{"formula": "AsITe", "sg": "C2/m, monoclinic", "xc": "r²SCAN+rVV10", "mass per unit volume [g/cm³]": 5.71, "signed distance to the hull of all other phases (positive above) [meV/atom]": -32, "E_coh per atom [eV/atom]": 2.46}
{"formula": "Cd3ZnAl8Te16", "sg": "P-4", "xc": "r²SCAN+rVV10", "mass per unit volume [g/cm³]": 4.96, "signed distance to the hull of all other phases (positive above) [meV/atom]": 2, "E_coh per atom [eV/atom]": 3.25}
{"formula": "BaIn4Li", "sg": "Pmma, orthorhombic", "xc": "DFT-r2SCAN", "mass per unit volume [g/cm³]": 6.04, "signed distance to the hull of all other phases (positive above) [meV/atom]": 113, "E_coh per atom [eV/atom]": 2.59, "total density of states (TDOS) at EF [per eV per atom]": 0.35}
{"formula": "CaMgNiAl3", "sg": "Cmcm", "xc": "DFT-r2SCAN", "mass per unit volume [g/cm³]": 3.03, "signed distance to the hull of all other phases (positive above) [meV/atom]": 31, "E_coh per atom [eV/atom]": 3.59, "total density of states (TDOS) at EF [per eV per atom]": 0.34}
{"formula": "LiPdH", "sg": "P42/mmc", "xc": "DFT-PBEsol", "mass per unit volume [g/cm³]": 6.05, "total density of states (TDOS) at EF [per eV per atom]": 0.14}
{"formula": "Ag3KNb4O12", "sg": "Pm, monoclinic", "xc": "DFT-r2SCAN", "mass per unit volume [g/cm³]": 6.16, "signed distance to the hull of all other phases (positive above) [meV/atom]": 19, "E_coh per atom [eV/atom]": 5.71}
{"formula": "Cl6Li3Tl", "sg": "C2/m, monoclinic", "xc": "DFT-r2SCAN", "mass per unit volume [g/cm³]": 3.31, "signed distance to the hull of all other phases (positive above) [meV/atom]": 21, "E_coh per atom [eV/atom]": 3.03}
{"formula": "ScTc4Zr", "sg": "P63mc, hexagonal", "xc": "DFT-r2SCAN", "mass per unit volume [g/cm³]": 8.66, "signed distance to the hull of all other phases (positive above) [meV/atom]": -10, "E_coh per atom [eV/atom]": 6.14, "total density of states (TDOS) at EF [per eV per atom]": 0.97}
{"formula": "C2Na2O4", "sg": "I41/amd, tetragonal", "xc": "DFT-PBEsol", "mass per unit volume [g/cm³]": 2.53}
{"formula": "MoRh2Tc", "sg": "P4/mmm, tetragonal", "xc": "DFT-r2SCAN", "mass per unit volume [g/cm³]": 11.69, "signed distance to the hull of all other phases (positive above) [meV/atom]": 52, "E_coh per atom [eV/atom]": 5.86, "total density of states (TDOS) at EF [per eV per atom]": 0.64}
{"formula": "BaO2Sn", "sg": "C2/c, monoclinic", "xc": "DFT-r2SCAN", "mass per unit volume [g/cm³]": 6.23, "signed distance to the hull of all other phases (positive above) [meV/atom]": 148, "E_coh per atom [eV/atom]": 4.88}
{"formula": "La7Lu", "sg": "Fm-3m, cubic", "xc": "DFT (LDA)", "mass per unit volume [g/cm³]": 7.58, "total density of states (TDOS) at EF [per eV per atom]": 1.43}
{"formula": "Ir2SSe2Sn", "sg": "Pm, monoclinic", "xc": "r²SCAN+rVV10", "mass per unit volume [g/cm³]": 10.09, "signed distance to the hull of all other phases (positive above) [meV/atom]": 30, "E_coh per atom [eV/atom]": 4.94, "total density of states (TDOS) at EF [per eV per atom]": 0.26}
{"formula": "B6Mg2Rh", "sg": "C2/m, monoclinic", "xc": "DFT-r2SCAN", "mass per unit volume [g/cm³]": 4.14, "E_coh per atom [eV/atom]": 5.24, "total density of states (TDOS) at EF [per eV per atom]": 0.273}
{"formula": "Cu3Ga8Pt", "sg": "P4/mmm, tetragonal", "xc": "DFT (LDA)", "mass per unit volume [g/cm³]": 8.74, "total density of states (TDOS) at EF [per eV per atom]": 0.28}
{"formula": "Rb2LiIrH6", "sg": "Fm-3m", "xc": "r²SCAN+rVV10", "mass per unit volume [g/cm³]": 4.69, "signed distance to the hull of all other phases (positive above) [meV/atom]": 119, "E_coh per atom [eV/atom]": 2.88}
{"formula": "Cl6SrTi", "sg": "P42/m, tetragonal", "xc": "r²SCAN+rVV10", "mass per unit volume [g/cm³]": 2.71, "signed distance to the hull of all other phases (positive above) [meV/atom]": 19, "E_coh per atom [eV/atom]": 4.11}
{"formula": "PSeY", "sg": "P4/nmm, tetragonal", "xc": "DFT-r2SCAN", "mass per unit volume [g/cm³]": 5.24, "E_coh per atom [eV/atom]": 4.91, "total density of states (TDOS) at EF [per eV per atom]": 0.306}
{"formula": "C5Hf4Np", "sg": "I4/mmm, tetragonal", "xc": "DFT-r2SCAN", "mass per unit volume [g/cm³]": 12.87, "signed distance to the hull of all other phases (positive above) [meV/atom]": 47, "E_coh per atom [eV/atom]": 7.67, "total density of states (TDOS) at EF [per eV per atom]": 0.23}
{"formula": "LuSn2", "sg": "Cmcm, orthorhombic", "xc": "DFT-r2SCAN", "mass per unit volume [g/cm³]": 9.14, "signed distance to the hull of all other phases (positive above) [meV/atom]": -24, "E_coh per atom [eV/atom]": 4.12, "total density of states (TDOS) at EF [per eV per atom]": 0.37}
{"formula": "CO3Pb", "sg": "R3m, rhombohedral", "xc": "DFT-PBEsol", "mass per unit volume [g/cm³]": 6.80, "expt.": "CO3Pb (cerussite, Pnma): density 6.5 g/cm³ (approximate value)"}
{"formula": "GaS3Y", "sg": "R3m, rhombohedral", "xc": "r²SCAN+rVV10", "mass per unit volume [g/cm³]": 3.65, "signed distance to the hull of all other phases (positive above) [meV/atom]": 93, "E_coh per atom [eV/atom]": 4.86}
{"formula": "Ta2HS4", "sg": "P-6m2", "xc": "r²SCAN+rVV10", "mass per unit volume [g/cm³]": 6.82, "signed distance to the hull of all other phases (positive above) [meV/atom]": 2, "E_coh per atom [eV/atom]": 5.57, "total density of states (TDOS) at EF [per eV per atom]": 0.26}
{"formula": "BF4Li", "sg": "Pmn21, orthorhombic", "xc": "DFT-PBEsol", "mass per unit volume [g/cm³]": 2.58, "expt.": "BF4Li (orthorhombic): density 1.967 g/cm³"}